First-principles data

compound	space group	case	theory	remark	CBM effective mass [m₀]
tetragonal ordered PbS0.5Se0.5	P4/nmm	-	DFT (LDA)	doubtful: the gap is so narrow that the bands may be inverted	0.11
Ga5Al3N8	Cm	+1.5% uniaxial strain along [001], other dimensions held	GLLB-SC	-	0.24
monoclinic BST50	Pm	-	DFT (PBE)	-	0.64
tetragonal BaAl2ZrO6	P4/mmm	-	DFT (PBEsol)	-	0.59
MgSn5O6	P4mm	-	r2SCAN+D3(BJ)	-	0.37
GePS3	Pc	-	r2SCAN+rVV10	-	0.68
monoclinic HgZn5Te6	Cm	-3% isotropic strain within the (100) plane	DFT (PBEsol)	-	0.07
1T-HfSe2	P-3m1	+1.2% shear strain between [11-20] and [0001]	rev-vdW-DF2	doubtful	0.44
orthorhombic HfSn3O8	C222	in the HfTi3O8 lattice	mBJ	-	0.45
tetragonal CdSnO2	P4mm	in the MgSnO2 lattice	LDA+U	-	0.32
ZnGe2O5	P-1	-	LAK	-	0.28
SrBi2O4	-	sheet, -0.75% biaxial strain in its plane	DFT (PBE)	-	0.81
M'-lutetium tantalate	-	-	DFT (PBEsol)	-	1.85
orthorhombic PZT 50/50	Pmm2	-2.4% isotropic strain within the (010) plane	r2SCAN+rVV10	doubtful	1.21
rhombohedral ordered Ga0.6Al0.4N	R3m	-	r2SCAN+D4	-	0.24
monoclinic BiSbSe3	Cc	-2% isotropic strain within the (100) plane	DFT (PBE)	-	0.25